First-principles data

rhombohedral InGe₆Te₈ (R-3, rhombohedral), two-dimensional (2D) nanosheet, number of layers: 1 | rMS-RPBEl | density of states within about 0.2 eV of the Fermi energy 0.786 states/eV per atom
hexagonal Co₇P₄ (P-6m2, hexagonal), neutral Hᵢ center, periodic cell with 33 atoms | PBEsol+DMFT | largest local d moment surviving at long times in the paramagnet 0.581 Bohr magnetons | maximum equal-time d-shell moment 1.470 Bohr magnetons
tetragonal TaMo₃ (P4/mmm, tetragonal), Pb_Mo center (site 1 of 4), 1 out of 24 | r2SCAN+SOC | density of states within about 0.4 eV of the Fermi energy 0.526 states/eV per atom
orthorhombic NbPt₂ (Immm, orthorhombic), In_Nb center, 1 out of 9 | r2SCAN | energy of substitution 1.74 eV